Computed values

Task: estimate the PW91 result for the (11-20) rhombohedral Ga2CaAs2 surface in R-3m (8.1 Å film).
Answer: calculated smallest valence-to-conduction band gap at the same k-point 0.252 eV

Q: What does GGA-PBE give for a (11-20) film of TaNbC (about 9 Å thick, with Hf for the outermost Ta)?
A: The DOS within ~0.2 eV of E_F is 0.533 states/eV per atom.